Simulation summary

1. fcc Cu(111) under a thin melt-quenched Cu2O layer, layer of 41 atoms per nm², mean of 2 samples, 89 Å² surface cell: r2SCAN meta-GGA (remark: a learned potential made the layer) mean Cu-Cu bond length between added atoms and the substrate 2.67 Å, mean Cu-O bond length between added atoms and the substrate 2.13 Å